First-principles data

| Formula | Symmetry | Functional | Average volume per atom [A^3/atom] |
|---|---|---|---|
| Bi2GeTeO8 | #13 | r²SCAN | 13.7 |